DFT results

- GaInO5Sn in #10, n-type conduction: r2SCAN+SOC Seebeck coefficient at 600 K (doping 1e+18 per cm³) -408 μV/K, Seebeck coefficient at 600 K (doping 1e+19 per cm³) -217 μV/K, Seebeck coefficient at 600 K (doping 1e+20 per cm³) -73 μV/K
- Ga2Te5 in #87, mobile holes (h⁺): r2SCAN+SOC (remark: The undoped crystal's own electrons and holes change the coefficient by 10 μV/K or more up to 10¹⁸ per cm³ at 900 K, and the second set's often at heavier doping and lower temperature too. Those values hang on the gap, and on giving electrons and holes the same relaxation time. r2SCAN usually makes a gap too narrow. HSE06 gives these bands a gap of 1.44 eV) Seebeck coefficient at 600 K (doping 1e+18 per cm³) 690 μV/K, Seebeck coefficient at 600 K (doping 1e+19 per cm³) 492 μV/K, Seebeck coefficient at 600 K (doping 1e+20 per cm³) 293 μV/K, Seebeck coefficient at 600 K (doping 1e+21 per cm³) 100 μV/K
- 3R-MoSSe, mobile holes (h⁺): r2SCAN+SOC (remark: The undoped crystal's own electrons and holes change the coefficient by 10 μV/K or more up to 10¹⁸ per cm³ at 900 K, and the second set's often at heavier doping and lower temperature too. Those values hang on the gap, and on giving electrons and holes the same relaxation time. r2SCAN usually makes a gap too narrow. HSE06 gives these bands a gap of 1.33 eV) Seebeck coefficient at 600 K (doping 1e+18 per cm³) 560 μV/K, Seebeck coefficient at 600 K (doping 1e+19 per cm³) 363 μV/K, Seebeck coefficient at 600 K (doping 1e+20 per cm³) 177 μV/K, Seebeck coefficient at 600 K (doping 1e+21 per cm³) 54 μV/K
- Au2F6Pd in #2, n-type conduction: r2SCAN+SOC (remark: The undoped crystal's own electrons and holes change the coefficient by 10 μV/K or more up to 10¹⁹ per cm³ at 600 K and up to 10²⁰ at 900 K, and the second set's often at heavier doping and lower temperature too. Those values hang on the gap, and on giving electrons and holes the same relaxation time. r2SCAN usually makes a gap too narrow. HSE06 gives these bands a gap of 1.90 eV) Seebeck coefficient at 600 K (doping 1e+18 per cm³) -420 μV/K, Seebeck coefficient at 600 K (doping 1e+19 per cm³) -465 μV/K, Seebeck coefficient at 600 K (doping 1e+20 per cm³) -344 μV/K, Seebeck coefficient at 600 K (doping 1e+21 per cm³) -153 μV/K
- delafossite AgLuO2 in #166, n-type conduction: r2SCAN+SOC Seebeck coefficient at 600 K (doping 1e+18 per cm³) -518 μV/K, Seebeck coefficient at 600 K (doping 1e+19 per cm³) -322 μV/K, Seebeck coefficient at 600 K (doping 1e+20 per cm³) -144 μV/K, Seebeck coefficient at 600 K (doping 1e+21 per cm³) -41 μV/K
- C6FeN6Sn2 in #147, mobile holes (h⁺): r2SCAN+SOC Seebeck coefficient at 600 K (doping 1e+18 per cm³) 781 μV/K, Seebeck coefficient at 600 K (doping 1e+19 per cm³) 583 μV/K, Seebeck coefficient at 600 K (doping 1e+20 per cm³) 386 μV/K, Seebeck coefficient at 600 K (doping 1e+21 per cm³) 201 μV/K
- Sr2ZnMoO6 in I4/m, holes: r2SCAN+SOC Seebeck coefficient at 600 K (doping 1e+18 per cm³) 802 μV/K, Seebeck coefficient at 600 K (doping 1e+19 per cm³) 603 μV/K, Seebeck coefficient at 600 K (doping 1e+20 per cm³) 405 μV/K, Seebeck coefficient at 600 K (doping 1e+21 per cm³) 209 μV/K
- SbO(PO4) in C2/c, holes: HSE06+SOC Seebeck coefficient at 600 K (doping 1e+18 per cm³) 814 μV/K, Seebeck coefficient at 600 K (doping 1e+19 per cm³) 615 μV/K, Seebeck coefficient at 600 K (doping 1e+20 per cm³) 418 μV/K, Seebeck coefficient at 600 K (doping 1e+21 per cm³) 226 μV/K
- ordered Sr0.25Ca0.75O in #221, n-type conduction: r2SCAN+SOC Seebeck coefficient at 600 K (doping 1e+18 per cm³) -621 μV/K, Seebeck coefficient at 600 K (doping 1e+19 per cm³) -423 μV/K, Seebeck coefficient at 600 K (doping 1e+20 per cm³) -231 μV/K, Seebeck coefficient at 600 K (doping 1e+21 per cm³) -77 μV/K
- BiCa4SSb in #107, mobile holes (h⁺): r2SCAN+SOC (remark: The undoped crystal's own electrons and holes change the coefficient by 10 μV/K or more up to 10¹⁸ per cm³ at 900 K, and the second set's often at heavier doping and lower temperature too. Those values hang on the gap, and on giving electrons and holes the same relaxation time. r2SCAN usually makes a gap too narrow. HSE06 gives these bands a gap of 1.03 eV) Seebeck coefficient at 600 K (doping 1e+18 per cm³) 467 μV/K, Seebeck coefficient at 600 K (doping 1e+19 per cm³) 277 μV/K, Seebeck coefficient at 600 K (doping 1e+20 per cm³) 130 μV/K, Seebeck coefficient at 600 K (doping 1e+21 per cm³) 39 μV/K
- MoSBr in F-43m, electrons: r2SCAN+SOC (remark: The undoped crystal's own electrons and holes change the coefficient by 10 μV/K or more up to 10¹⁸ per cm³ at 900 K, and the second set's often at heavier doping and lower temperature too. Those values hang on the gap, and on giving electrons and holes the same relaxation time. r2SCAN usually makes a gap too narrow. HSE06 gives these bands a gap of 1.72 eV) Seebeck coefficient at 600 K (doping 1e+18 per cm³) -640 μV/K, Seebeck coefficient at 600 K (doping 1e+19 per cm³) -442 μV/K, Seebeck coefficient at 600 K (doping 1e+20 per cm³) -248 μV/K, Seebeck coefficient at 600 K (doping 1e+21 per cm³) -84 μV/K
- AgLaO3 in #57, n-type conduction: r2SCAN+SOC (remark: The undoped crystal's own electrons and holes change the coefficient by 10 μV/K or more up to 10¹⁸ per cm³ at 900 K, and the second set's often at heavier doping and lower temperature too. Those values hang on the gap, and on giving electrons and holes the same relaxation time. r2SCAN usually makes a gap too narrow. HSE06 gives these bands a gap of 2.71 eV) Seebeck coefficient at 600 K (doping 1e+18 per cm³) -795 μV/K, Seebeck coefficient at 600 K (doping 1e+19 per cm³) -597 μV/K, Seebeck coefficient at 600 K (doping 1e+20 per cm³) -399 μV/K, Seebeck coefficient at 600 K (doping 1e+21 per cm³) -207 μV/K